Calculated properties

## Zn diffusion along the coincidence interface between Cu (111) and the O-terminated (0001) face of α-quartz SiO2, 4:1 supercell match, relative rotation 0°, with the strain (2.8% and 2.8%) applied to SiO2
DFT-PBEsol results
remark: the same calculation in r2SCAN missed its lab check; an idealized interface; may depend on the cell's width
Zn interstitial/interstitialcy migration energy, [-101] direction: 0.63 eV
Zn interstitial/interstitialcy migration energy, [1-21] direction: 0.63 eV

## Zn diffusion along the Σ13 (320)[001] symmetric tilt grain boundary in fcc Cu
DFT-PBEsol results
remark: the same calculation in r2SCAN missed its lab check; may depend on the cell's width
Zn interstitial/interstitialcy migration energy, [2-30] direction: 1.48 eV